Simulation summary

Ir(acac) + HCl → IrH(acac)Cl (oxidative addition, gas phase), acac: acetylacetonate
functional: PBE0-D3(BJ)//ωB97X-D3(BJ)
remark: the same calculation in ωB97M-V missed its lab check on transition metals' reaction enthalpies
enthalpy of reaction at 298 K: -248.9 kJ/mol

gas-phase reaction Si(nPr)(OMe)3 + NH3 → Si(nPr)(NH2)(OMe)2 + MeOH
functional: ωB97M(2)//PBE0-D3(BJ)
remark: not checked against measurements
reaction enthalpy at 298 K: 48.2 kJ/mol